First-principles data

DFT (PBEsol) predicts that YAuO2 (R-3m) (remark: without LO-TO splitting) has a highest zone-center phonon frequency of 660 cm⁻¹.

EAM (force field) gives AgCu4Ti (F-43m) (remark: without LO-TO splitting) a highest zone-center phonon frequency of 357 cm⁻¹.

DFT (PBEsol) predicts that PdScSn (F-43m) (remark: without LO-TO splitting) has a highest zone-center phonon frequency of 209 cm⁻¹.

PET-MAD-S 1.6+D3(BJ) (machine-learned potential) predicts that K2GaH5 (P4/mmm) (on the lattice of K2AlH5) (remark: without LO-TO splitting) has a highest zone-center phonon frequency of 1520 cm⁻¹.

r2SCAN meta-GGA gives BaRh (P6_3/mmc) (remark: without LO-TO splitting) a highest zone-center phonon frequency of 285 cm⁻¹.

DFT (PBEsol) predicts that Ge2Pd3 (P-3m1) (remark: without LO-TO splitting) has a highest zone-center phonon frequency of 207 cm⁻¹.

r2SCAN meta-GGA gives Ga2NiZr6 (P-62m) (pressure: 6 GPa) (remark: without LO-TO splitting) a highest zone-center phonon frequency of 237 cm⁻¹.

r2SCAN meta-GGA gives Hf2NZn (P6_3/mmc) (pressure: 6 GPa) (remark: without LO-TO splitting) a highest zone-center phonon frequency of 565 cm⁻¹.

PET-OMat-S (machine-learned potential) predicts that Sr2PtAl (R3m) (remark: without LO-TO splitting) has a highest zone-center phonon frequency of 290 cm⁻¹.

MACE-MPA-0 (machine-learned potential) predicts that Ga2Sc2BN5 (Imm2) (on the lattice of Ga2Al2BN5) (remark: without LO-TO splitting) has a highest zone-center phonon frequency of 942 cm⁻¹.

HSE06 hybrid DFT predicts that ordered Mg0.75Hg0.25S (Cmmm) (+1.8% shear deformation between [100] and [010]) (remark: without LO-TO splitting) has a highest zone-center phonon frequency of 321 cm⁻¹.

r2SCAN meta-GGA gives AlCoRu (Cmcm) (+1.6% (001) biaxial strain, out-of-plane dimension fixed) (remark: without LO-TO splitting) a highest zone-center phonon frequency of 405 cm⁻¹.

PET-OMat-S (machine-learned potential) gives ordered MgSe0.8Te0.2 (R3m) (remark: without LO-TO splitting) a highest zone-center phonon frequency of 318 cm⁻¹.

DFT-LDA gives cubic CaO3Si perovskite (biaxial ε∥ = +1.5%, (110) plane) (remark: without LO-TO splitting) a highest zone-center phonon frequency of 754 cm⁻¹.

HSE06 hybrid DFT gives AsCdP3Sn2Zn (P1) (biaxial ε∥ = +1%, (001) plane) (remark: without LO-TO splitting) a highest zone-center phonon frequency of 346 cm⁻¹.

r2SCAN meta-GGA gives BCuHg2S4 (I-4) (remark: without LO-TO splitting) a highest zone-center phonon frequency of 601 cm⁻¹.

DFT (PBEsol) predicts that ordered Cs1.5Li1.5Sb (R-3m) (remark: without LO-TO splitting) has a highest zone-center phonon frequency of 446 cm⁻¹.

DFT (PBEsol) gives Cu5Si (R32) (remark: without LO-TO splitting) a highest zone-center phonon frequency of 288 cm⁻¹.

DFT-LDA predicts that CdNi2Zr (P4/mmm) (remark: without LO-TO splitting) has a highest zone-center phonon frequency of 224 cm⁻¹.

SevenNet-l3i5 (machine-learned potential) predicts that BrClILa (Pm) (remark: without LO-TO splitting) has a highest zone-center phonon frequency of 194 cm⁻¹.

HSE12s predicts that LaAgMgAl4 (P4/mmm) (on the lattice of LaAgMgIn4) (remark: without LO-TO splitting) has a highest zone-center phonon frequency of 216 cm⁻¹.

MACE-MPA-0 (machine-learned potential) gives H6InNaRu (P312) (remark: without LO-TO splitting) a highest zone-center phonon frequency of 1932 cm⁻¹.

Stillinger-Weber (force field) gives ordered Hg0.75Zn0.25Se (R3m) (remark: without LO-TO splitting) a highest zone-center phonon frequency of 311 cm⁻¹.

PET-MAD-S 1.6 (machine-learned potential) gives CaSrNF (R3m) (remark: without LO-TO splitting) a highest zone-center phonon frequency of 475 cm⁻¹.